Calculated properties

Crystal; Space group; Case; Functional; Remark; Average electron effective mass [m0]
Tl2CsScF6; I4/m; at 4 GPa; PBEsol; -; 0.48
Al6As5Sb; P3m1, No. 156; biaxially strained by -0.5% in the (0001) plane; PBE; -; 0.33
Br3Cl3Cs2Pb2; P-4m2, No. 115; (001) in-plane biaxial strain of +2%, no out-of-plane cell relaxation; PBEsol; -; 0.24
Sn4S2SeTe; Pmm2; -; rev-vdW-DF2; doubtful: the gap is so narrow that the bands may be inverted; 0.20